Q: What does ωB97M-V/C-PCM//B3LYP-D4 give for the GeH(SiH3)2-H cluster modelling SiGe, with its Ge-H bond oxidized by H2O2 + F⁻ in aqueous solution (3 additional explicit water molecules, 1 M preassociated etchant, single-step oxidation) (remark: this method missed its lab check; probably too high, as this functional overestimates saddles with a long O-O bond)?
A: The Gibbs energy of the transition state relative to the separated reactants (Ge-O forms, H-O forms, Ge-H breaks, O-O breaks and H transfer, 25 °C) is 169.0 kJ/mol.